Calculated properties

Q: What does PBEsol on r2SCAN geometries give for Ga_Ru in a-Ru50Zr50 (mean value over the sites sampled) (remark: not checked against measurements; a learned potential made the glass)?
A: The substitution energy with bulk Ga and bulk Ru as reference states is -0.67 eV.

Task: estimate the PBEsol ΔSCF on r2SCAN+rVV10 geometries result for a C atom (bonded to 2 H and C, and to 2 W of the surface) of intact adsorbed C2H4 on bare W(110) surface (adsorbed at an areal density of 0.88/nm²) (remark: its lab check passed, but had no case like this).
Answer: BE(C 1s) relative to the Fermi edge with single-line experimental calibration 284.25 eV

Q: What does ωB97M-V//ωB97X-D3(BJ) give for the initial complex of MoHCl3 with SiH4 on the gas-phase ligand-exchange pathway to MoH2Cl2 + SiH3Cl (on the triplet surface) (remark: not checked against measurements)?
A: The enthalpy at 298 K with respect to the infinitely separated reactants is -11.5 kJ/mol.

Q: What does r2SCAN give for GaAlAs2:Si (P-4m2, [Si] = 6.8×10²⁰ cm⁻³, 6.25% of Al sites) (atomically ordered alloy, regular array of charge-neutral dopants, local symmetry -42m, undoped lattice constants from r2SCAN) (remark: not checked against measurements)?
A: The average Si nearest-neighbor distance is 2.396 Å, the Si off-center displacement is 0.00 Å and the mean nearest-neighbour distance at the substitution site in the pristine host is 2.454 Å.